Computed values

AlHgRbSe3 in #14, (010) slab by r²SCAN => specific surface energy 0.11 J m⁻²
HfS3Sn in #14, (110) slab by r2SCAN+rVV10 => specific surface energy 0.42 J m⁻²
GaS3Y4 in #166, (01-15) slab by GGA-PBEsol => specific surface energy 0.97 J m⁻²
AlBiSe2 in #166, (01-12) slab by r2SCAN+rVV10 => specific surface energy 0.37 J m⁻²
CoO2 in #62, (100) slab by r²SCAN => specific surface energy 0.95 J m⁻²
As2Ga3GeSb in #31, (100) slab by r2SCAN+rVV10 => specific surface energy 0.82 J m⁻²
Cu3GeS4 in #31, (010) slab by r2SCAN+rVV10 => specific surface energy 0.50 J m⁻²
BSe3Tl3 in #176, (11-20) slab by r²SCAN => specific surface energy 0.03 J m⁻²
LaN3Nb2O3Sr in #1, (100) slab by r²SCAN => specific surface energy 1.30 J m⁻²
Fe3Rh in #139, (112) slab by r²SCAN => specific surface energy 2.27 J m⁻²
AgDyMgPd in #216, (331) slab by r²SCAN => specific surface energy 1.13 J m⁻²
Ir2Si in #225, (331) slab by r²SCAN => specific surface energy 2.33 J m⁻²
Ba3O9Y4 in #146, (02-27) slab by r²SCAN => specific surface energy 1.02 J m⁻²
N3NdW in #33, (010) slab by r²SCAN => specific surface energy 1.52 J m⁻²
YNi4In3O14 in R-3m, (11-20) surface, no spin by r2SCAN+U => specific surface energy 1.88 J m⁻²
AsBeGaTe in #156, (01-12) slab by r2SCAN+rVV10 (remark: may be polar) => specific surface energy 0.95 J m⁻²